Within HISS, oxygen vacancy in 4:1:1 amorphous In-Ga-Zn oxide (In:Ga:Zn cation ratio) (number of atoms: 174, sample index: 3) (remark: a learned potential made the glass; not checked against measurements) is found to have a trap depth below E<sub>C</sub> of the (+2/0) level, with the energetically preferred site taken for each charge of 0.00 eV.

Within HISS + one-dimensional multiphonon theory with HSE06 coupling, Zn on Si's site next to interstitial Fe in diamond cubic Si (Fd-3m) (net spin 4 μB at charge 0 and 3 μB at charge -1) (remark: from an extrapolated curve; other routes probably dominate; such values missed their lab check badly, and real capture can be far faster) is found to have a σ<sub>n</sub> (direct multiphonon, 300 K, q = 0) of 8.1e-19 cm².

Within rev-vdW-DF2, Mo on S's site in free-standing monolayer MoSSe (Janus 2H) is found to have a favored charge state with the Fermi energy at the gap centre of 0.00 e.

Within HSE06 on r2SCAN geometries, a Zn atom (bonded to 4 O; to 5 O without the defect; 2.11 Å from the defect) at an O vacancy (charge 0; the missing O was bonded to 3 In and 1 Zn; nearest metals In at 1.8 Å, In at 2.0 Å, Zn at 2.1 Å, In at 2.6 Å and Ga at 3.3 Å) in amorphous indium gallium zinc oxide with an atomic ratio of In:Ga:Zn = 2:1:1 (remark: such values missed their lab check; a learned potential made the glass) is found to have a ⁶⁷Zn NMR quadrupolar coupling parameter C_Q of 15.3 MHz.

gaseous HfCl4(thf)⁺ (doublet, cation of: tetrachloro(tetrahydrofuran)hafnium) was studied in ωB97X-D3(BJ), where its zero-point energy correction equals 3.395 eV.

Within transition-state theory on HSE06-D3(BJ)//r2SCAN+rVV10, the reaction O-Si(SiCl3)Cl2* + H → O-Si(SiCl3)Cl* + HCl (ligand's removal by a hydrogen atom; following O-H* + Si2Cl6 → O-Si(SiCl3)Cl2* + HCl; the grafted Si is bonded to one O of the surface; SiCl3 = trichlorosilyl) on α-cristobalite SiO2(101) with 4.9 single silanols per nm² (1.63 nm² cell) (remark: not checked against measurements) is found to have a log10 of the reaction rate per free site in s⁻¹ from the gas at 1 Torr and 100 °C of -3.2, a log10 of the reaction rate per free site in s⁻¹ from the gas at 1 Torr and 200 °C of -1.3, a log10 of the reaction rate per free site in s⁻¹ from the gas at 1 Torr and 300 °C of -0.1 and a log10 of the reaction rate per free site in s⁻¹ from the gas at 1 Torr and 400 °C of 0.7.

Within harmonic transition-state theory on rev-vdW-DF2, HCO(ads) → CH(ads) + O(ads) on the Mo(110) surface (remark: this method missed its lab check on barriers) is found to have a log10 k<sub>fwd</sub> (s⁻¹) at 200 °C of 10.3, a log10 k<sub>fwd</sub> (s⁻¹) at 300 °C of 10.8, a log10 k<sub>fwd</sub> (s⁻¹) at 400 °C of 11.2 and a log10 of the reverse reaction rate per site in s⁻¹ at unit coverages and 300 °C of -5.7.

an isolated pair of neutral O and Ge atoms (lowest electronic state found, relative to the separate atoms) was studied in scalar-relativistic LDA (remark: not checked against measurements), where its energy relative to the separated atoms at R = 1 Å equals 28.40 eV, its energy relative to the separated atoms at R = 1.1 Å equals 11.65 eV, its energy relative to the separated atoms at R = 1.2 Å equals 1.804 eV, its energy relative to the separated atoms at R = 1.3 Å equals -3.760 eV and its energy relative to the separated atoms at R = 1.4 Å equals -6.705 eV.